Simulation summary

Compound & Symmetry & expt. & Functional & Remark & Maximum zone-center phonon frequency (no LO-TO splitting) [1/cm] \\
\hline
Sm3BO3S3 & P-1 & - & r2SCAN meta-GGA & without LO-TO splitting & 1299 \\
TlBa2PrCu2O7 & P4/mmm & - & r2SCAN meta-GGA & has imaginary modes; without LO-TO splitting & 541 \\
sodium niobium oxide (Na5NbO5) & C2/c & - & r2SCAN meta-GGA & without LO-TO splitting & 742 \\
InTeI & P21/c & - & r2SCAN+rVV10 & without LO-TO splitting & 191 \\
lead zirconium oxide (PbZr3O7) & P21/m & - & r2SCAN meta-GGA & has imaginary modes; without LO-TO splitting & 800 \\
barium magnesium manganese sulfide (BaMgMnS3) & Cmcm & - & r2SCAN meta-GGA & without LO-TO splitting & 354 \\
KGe3As3 & Pnma & - & r2SCAN+rVV10 & without LO-TO splitting & 295 \\
chalcopyrite-type zinc tin antimonide & - & - & r2SCAN+rVV10 & without LO-TO splitting & 205 \\
CaRuO3 & P6322 & - & PBEsol+U & without LO-TO splitting & 662 \\
lanthanum nickel ruthenium oxide (La2NiRuO6) & P21/c & - & PBEsol+U & without LO-TO splitting & 669 \\
tetragonal scheelite BiVO4 & I41/a & BiVO4 (C2/c): highest zone-centre phonon = 820 cm⁻¹ (powder, symmetric V-O stretching, Raman-active modes only, Raman spectroscopy) & r2SCAN meta-GGA & without LO-TO splitting & 825 \\
sodium zinc pyrophosphate & P42/mnm & - & r2SCAN meta-GGA & has imaginary modes; without LO-TO splitting & 1241 \\
strontium cobalt niobium oxide (Sr4CoNbO8) & Cmmm & - & r2SCAN+U & without LO-TO splitting & 846 \\
Fe(TeO3)F & P21/c & - & r2SCAN+U & without LO-TO splitting & 775 \\
niobium rhodium phosphide (NbRhP) & Pnma & - & r2SCAN meta-GGA & has imaginary modes; without LO-TO splitting & 394 \\
titanium niobium carbide (Ti2NbC) & C2/m & - & r2SCAN meta-GGA & without LO-TO splitting & 644 \\
InK6Te4Cl & P63mc & - & r2SCAN+rVV10 & without LO-TO splitting & 184 \\
BaSb2B4O12 & C2/c & - & r2SCAN meta-GGA & without LO-TO splitting & 1404 \\
WTeSe & P-6m2 & - & r2SCAN+rVV10 & without LO-TO splitting & 297 \\
CuK2Cs4Si2O8 & P42/mnm & - & r2SCAN meta-GGA & without LO-TO splitting & 952 \\
strontium manganese rhodium oxide (Sr3Mn2RhO9) & P-3m1 & - & r2SCAN+U & has imaginary modes; without LO-TO splitting & 696 \\
silver copper fluoride (Ag4CuF7) & C2/m & - & r2SCAN meta-GGA & has imaginary modes; without LO-TO splitting & 551 \\
Li2BF5 & I41/amd & - & r2SCAN meta-GGA & without LO-TO splitting & 1106 \\
cesium gadolinium telluride (CsGdTe4) & P4/nbm & - & r2SCAN+rVV10 & without LO-TO splitting & 179 \\